Computed values

Compound & Symmetry & System & Functional & Remark & Defect formation energy [eV] \\
\hline
SnSi4C5 & I-4 & neutral C vacancy (next to 3 Si and 1 Sn), 30-atom cell, from the pure elements & SevenNet-l3i5+D3(BJ) (machine-learned potential) & - & 1.8 \\
monoclinic Ge$_2$Si$_5$C & Pm & neutral silicon vacancy ($\mathrm{V_{Si}}$) (site 3 of 5), 32-atom simulation cell, with respect to the elemental phases & PET-MAD-S 1.6 (machine-learned potential) & - & 2.0 \\
tetragonal TaSTe & I-4m2 & neutral tantalum self-interstitial ($\mathrm{Ta_{i}}$), 24-atom simulation cell, with respect to the elemental phases & LAK & doubtful: it includes the strain energy of another functional's geometry & -0.7 \\
orthorhombic MgAl$_3$ & Cmmm & neutral aluminum vacancy ($\mathrm{V_{Al}}$) (next to 8 Al and 4 Mg), 32-atom supercell, Mg-rich conditions & LDA & doubtful: it includes the strain energy of another functional's geometry & 1.0 \\
TiWAl6 & P4/mmm & neutral C interstitial, 32-atom cell, from the pure elements & MACE-MPA-0 (machine-learned potential) & - & 1.2 \\
trigonal ordered Mg$_{0.5}$Cd$_{0.5}$Se & P3m1 & neutral hydrogen interstitial defect ($\mathrm{H_{i}}$), 36-atom simulation cell, with respect to the elemental phases & PET-OMat-S+D3(BJ) (machine-learned potential) & - & 1.6 \\
cubic gallium arsenide & - & neutral gallium-on-arsenic antisite ($\mathrm{Ga_{As}}$), 32-atom supercell, Ga-rich conditions & PBE & doubtful: it includes the strain energy of another functional's geometry & 1.5 \\
WMo3S8 & Pmm2 & neutral S vacancy (site 4 of 4), 24-atom cell, from the pure elements & optB88-vdW & doubtful: it includes the strain energy of another functional's geometry & 3.3 \\
Ge2SiN4 & I-42d & neutral N vacancy, 28-atom cell, from the pure elements & MACE-MPA-0 (machine-learned potential) & - & 2.5 \\
trigonal NbSi$_5$C$_6$ & P3m1 & neutral silicon vacancy ($\mathrm{V_{Si}}$) (site 5 of 5), 48-atom simulation cell, with respect to the elemental phases & PBE & - & 5.3 \\
triclinic SnPbSi$_{10}$Ge$_{12}$ & P1 & neutral germanium vacancy ($\mathrm{V_{Ge}}$) (site 6 of 12), 24-atom simulation cell, with respect to the elemental phases & PBE & - & 2.3 \\
rhombohedral ordered In$_{0.5}$Ga$_{0.5}$N & R3m & neutral nitrogen vacancy ($\mathrm{V_{N}}$) (next to 3 Ga and 1 In), 28-atom simulation cell, with respect to the elemental phases & PBE+D3(BJ) & doubtful: it includes the strain energy of another functional's geometry & 2.6 \\
cubic HfTa$_3$C$_4$ & Pm-3m & neutral hafnium-on-tantalum antisite ($\mathrm{Hf_{Ta}}$), 32-atom simulation cell, with respect to the elemental phases & PBE & - & -0.8 \\
triclinic Ga$_3$Al$_3$P$_5$As & P1 & neutral phosphorus vacancy ($\mathrm{V_{P}}$) (site 2 of 5), 24-atom simulation cell, with respect to the elemental phases & PBE & - & 3.1 \\
orthorhombic ZrPtSi & Pnma & neutral zirconium vacancy ($\mathrm{V_{Zr}}$), 24-atom simulation cell, with respect to the elemental phases & RPBE & doubtful: it includes the strain energy of another functional's geometry & 3.6 \\
tausonite (strontium titanate) & - & neutral titanium vacancy ($\mathrm{V_{Ti}}$), 35-atom simulation cell, with respect to the elemental phases & PET-OMat-S (machine-learned potential) & - & 14.5 \\
hexagonal YRu$_3$AlSi & P-6m2 & neutral ruthenium-on-aluminum antisite ($\mathrm{Ru_{Al}}$), 36-atom simulation cell, with respect to the elemental phases & PET-OMat-S (machine-learned potential) & - & 1.7 \\
In4Ga3As4Sb3 & P1 & neutral Ga vacancy (site 2 of 3), 28-atom cell, from the pure elements & PBEsol & - & 2.4 \\
gamma-germanium nitride & Fd-3m & neutral germanium vacancy ($\mathrm{V_{Ge}}$) (4-fold site), 28-atom supercell, Ge-rich conditions & PBE & - & 7.5 \\
GeSi5N8 & I-4 & neutral N vacancy (next to 1 Ge and 2 Si), 28-atom cell, from the pure elements & LDA & doubtful: it includes the strain energy of another functional's geometry & 4.7 \\
orthorhombic scandium niobate & Pmc2$_1$ & neutral oxygen vacancy ($\mathrm{V_{O}}$) (site 2 of 4), 24-atom simulation cell, with respect to the elemental phases & PBE & - & 5.1 \\
BiSbSeTe2 & - & neutral Te vacancy (site 3 of 4) in a sheet, 20-atom cell, from the pure elements & PBEsol & - & 1.4 \\
tetragonal MgCu$_2$ZrC$_2$ & P4/mmm & neutral copper vacancy ($\mathrm{V_{Cu}}$), 24-atom simulation cell, with respect to the elemental phases & PBE & - & 1.7 \\
cubic Co$_3$NiFe$_4$ & Im-3m & neutral nickel vacancy ($\mathrm{V_{Ni}}$), 32-atom simulation cell, with respect to the elemental phases & r2SCAN & doubtful: it includes the strain energy of another functional's geometry & 1.2 \\